First-principles data

- amorphous Hf95Ge5 oxide: r2SCAN+rVV10 (remark: a learned potential made the glass) Born effective charge averaged over Ge atoms 3.77 e, Born effective charge averaged over Hf atoms 4.99 e, Born effective charge averaged over O atoms -2.46 e
- amorphous silicon boron oxynitride (B/(Si+B) = 0.25, N/(N+O) = 0.47): r2SCAN+rVV10 (remark: a learned potential made the glass) Born effective charge averaged over B atoms 2.03 e, Born effective charge averaged over N atoms -2.08 e, Born effective charge averaged over O atoms -1.76 e, Born effective charge averaged over Si atoms 3.21 e